DFT results

| formula | case | functional | remark | result |
|---|---|---|---|---|
| Si(100)-(2×1), with one H on each dimer atom | Cl atom (in Cl5Si2; bonded to Si; one of 5 alike) of the adsorbed product of the step Si-H* + Si2Cl6 → Si-Si(SiCl3)Cl2* + HCl (SiCl3 = trichlorosilyl), coverage 0.85 per nm² | r2SCAN on r2SCAN+rVV10 geometries | the product may have lower forms | Bader charge on Cl in the ground state -0.73 e; net Bader charge of the core-ionized chlorine atom, core-hole charge included 0.02 e; change in adsorbate Bader electron population from the ground state to the core-hole state (overestimates electron transfer) 0.37; spread of the Cl 2p3/2 initial-state shifts across like atoms (highest minus lowest) 0.11 eV |
| unsupported (001) nanosheet comprising 2 cationic layers of m-Hf₀.₅Zr₀.₅O₂ (P21/c) | layered Hf/Zr ordering, 2 adsorbed H₂O per face, 27 Å² surface cell | HSE06 on r2SCAN+rVV10 geometries | not checked against measurements; sensitive to the arrangement of H; the k-mesh can miss a band edge | E_vac − E_VBM at the surface with the higher E_vac 7.31 eV; depth of the valence band maximum below the lower of the two surface vacuum levels 7.05 eV; electron affinity (E_vac − EC), higher-E_vac face 1.62 eV; χ (surface with lower E_vac) 1.36 eV; calculated VBM–CBM gap (counting any surface states) 5.7 eV |